{"formula": "Hf3ZrRu2", "sg": "No. 123", "xc": "DFT (r2SCAN)", "C11 [GPa]": 309, "C12 [GPa]": 81.9, "C13 [GPa]": 89.1, "C33 [GPa]": 221, "C44 [GPa]": 80.6, "C66 [GPa]": 64.0}
{"formula": "VP2O6", "sg": "No. 15", "xc": "r²SCAN+U", "C11 [GPa]": 161, "C12 [GPa]": 79.4, "C13 [GPa]": 35.0, "C22 [GPa]": 133, "C23 [GPa]": 37.0, "C33 [GPa]": 219}
{"formula": "C6H5N2NaO6", "sg": "No. 5", "xc": "r²SCAN+rVV10", "C46 [GPa]": 2.2}
{"formula": "CaLaRh2As2", "sg": "No. 44", "xc": "DFT (r2SCAN)", "C44 [GPa]": 35.8, "C55 [GPa]": 24.6, "C66 [GPa]": 32.2}
{"formula": "YZrAu6", "sg": "Pmm2", "xc": "DFT (r2SCAN)", "C11 [GPa]": 213, "C12 [GPa]": 96.1, "C13 [GPa]": 98.9, "C22 [GPa]": 161, "C23 [GPa]": 117, "C33 [GPa]": 219}
{"formula": "Mg8RuPt2", "sg": "Immm", "xc": "DFT (r2SCAN)", "C44 [GPa]": 47.1, "C55 [GPa]": 50.0, "C66 [GPa]": 40.7}
{"formula": "Ba3SrF8", "sg": "No. 139", "xc": "DFT (r2SCAN)", "C11 [GPa]": 101, "C12 [GPa]": 45.8, "C13 [GPa]": 45.3, "C33 [GPa]": 101, "C44 [GPa]": 27.3, "C66 [GPa]": 27.3}
{"formula": "SnS", "sg": "No. 63", "xc": "r²SCAN+rVV10", "remark": "elastically unstable", "C11 [GPa]": 57.7, "C12 [GPa]": 4.7, "C13 [GPa]": 11.5, "C22 [GPa]": 22.7, "C23 [GPa]": 3.8, "C33 [GPa]": 67.8}